Simulation summary

crystal	system	method	remark	result
adsorbate-free β-Si3N4(0001)	surface Si atom (bonded to 3 N, and to Cl of the adsorbate; 0.3 Å below the adsorbate-free surface's top heavy atom; Si-N 1.60 to 1.77 Å, Si-adsorbate Cl 2.19 Å) beside intact adsorbed Si2Cl6, surface concentration Γ = 0.67 nm⁻²	r2SCAN ΔSCF on r2SCAN+rVV10 geometries	its lab check passed, but had no case like this; the surface is metastable, as it has a lower form; partly dissociated, with a bond stretched by over 18%; at best metastable, as a reacted form is lower	Si 2p3/2 binding energy (referenced to the vacuum level of the adsorbate-free surface, calibrated to one measured line) 106.91 eV; Si 2p3/2 core-level shift with respect to the substrate line 0.10 eV; initial-state component of the Si 2p3/2 binding energy shift with respect to the substrate line 0.15 eV; final-state relaxation term in BE(Si 2p3/2) − BE(substrate Si 2p3/2) -0.05 eV
Cl/Si(100)-(2×1) (1 ML, one Cl per dimer atom)	surface Si atom (bonded to 3 Si, and to N of the adsorbate; 1.7 Å below the adsorbate-free surface's top heavy atom) beside reacted Al(NMe2)3 (turned into C6H18AlClN3 (with Cl from the slab, on Si)), surface concentration Γ = 0.85 nm⁻²	HSE06 ΔSCF on r2SCAN+rVV10 geometries	its lab check passed, but had no case like this; other products may be lower; less sure, as electrons probably drifted into a level that the hole pulls down	Si 2p3/2 binding energy (referenced to the vacuum level of the adsorbate-free surface, calibrated to one measured line) 106.06 eV; Si 2p3/2 core-level shift with respect to the substrate line 0.99 eV
(-111)-oriented monoclinic HfO2 after surface hydroxylation (2.3 × 10¹⁴ terminal and 2.3 × 10¹⁴ bridging OH groups/cm²)	Si atom (bonded to 2 H and 2 N, and to O of the surface) of intact adsorbed SiH2(NEt2)2, surface concentration Γ = 0.57 nm⁻²	r2SCAN ΔSCF on r2SCAN+rVV10 geometries	its lab check passed, but had no case like this	Si 2p3/2 binding energy (referenced to the vacuum level of the adsorbate-free surface, calibrated to one measured line) 105.70 eV
clean Si0.5Ge0.5(100)-p(2×2) with buckled dimers	surface Si atom (bonded to 3 Ge, and to O of the adsorbate; 0.6 Å below the adsorbate-free surface's top heavy atom) beside intact adsorbed CO2, surface concentration Γ = 0.82 nm⁻²	r2SCAN ΔSCF on r2SCAN+rVV10 geometries	one random arrangement of the alloy	Si 2p3/2 binding energy (referenced to the vacuum level of the adsorbate-free surface, calibrated to one measured line) 104.67 eV; Si 2p3/2 core-level shift with respect to the substrate line 0.46 eV; initial-state component of the Si 2p3/2 binding energy shift with respect to the substrate line 0.27 eV; final-state relaxation term in BE(Si 2p3/2) − BE(substrate Si 2p3/2) 0.19 eV
silanol-terminated SiO2 (α-cristobalite, (101) face) with 4.9 single ≡Si–OH sites per nm²	Si atom (in C3H9O4Si; bonded to 2 O and C, and to O of the surface) of the adsorbed product of the step O-SiHMe(OEt)* + O3 → O-SiMe(OEt)(OOOH)* (earlier: SiHMe(OEt)2 binds at O-H and loses OEt as EtOH), surface concentration Γ = 0.61 nm⁻²	r2SCAN ΔSCF on r2SCAN+rVV10 geometries	its lab check passed, but had no case like this; the product may have lower forms	Si 2p3/2 binding energy (referenced to the vacuum level of the adsorbate-free surface, calibrated to one measured line) 108.14 eV; Si 2p3/2 core-level shift with respect to the substrate line -0.51 eV; initial-state component of the Si 2p3/2 binding energy shift with respect to the substrate line -0.38 eV; final-state relaxation term in BE(Si 2p3/2) − BE(substrate Si 2p3/2) -0.13 eV
adsorbate-free β-Ga2O3(010)	Si atom (in Cl4Si2; bonded to 2 Cl and Si, and to O of the surface; Si-Cl 2.05 to 2.09 Å, Si-Si 2.36 Å, Si-surface O 1.64 Å) of reacted Si2Cl6 (split into Cl4Si2 (on O) and 2 × Cl (on Ga)), surface concentration Γ = 0.73 nm⁻²	r2SCAN ΔSCF on r2SCAN+rVV10 geometries	its lab check passed, but had no case like this; the surface is metastable, as it has a lower form; other products may be lower	Si 2p3/2 binding energy (referenced to the vacuum level of the adsorbate-free surface, calibrated to one measured line) 107.75 eV